{"formula": "Fe₁₀BiO₁₆", "sg": "C2/m, monoclinic", "xc": "r2SCAN+U", "bulk modulus [GPa]": 143}
{"formula": "MnSi₂B₂O₈", "sg": "P-3, trigonal", "xc": "r2SCAN+U", "shear modulus [GPa]": 74, "Young's modulus [GPa]": 192}